Computed values

formula & symmetry & method & energy of formation [eV/atom] \\
\hline
Cd2PCl2 & C2/m & DFT (r2SCAN) & -0.9 \\